Calculations on monoclinic Ca2Ag7AuP4 (Pm, No. 6) with r²SCAN yield a mean bond length at the Ag site for 9-fold coordination of 2.830 angstrom and a mean bond length at the Au site for 9-fold coordination of 2.860 angstrom.
With r²SCAN, we obtain for orthorhombic La2AgAu (Pmn2_1, No. 31) a mean bond length at the Ag site for 9-fold coordination of 3.182 angstrom.
With r²SCAN, we obtain for monoclinic Ca2Ag3Au5P4 (Pm, No. 6) a mean bond length at the Ag site for 9-fold coordination of 2.871 angstrom and a mean bond length at the Au site for 9-fold coordination of 2.890 angstrom.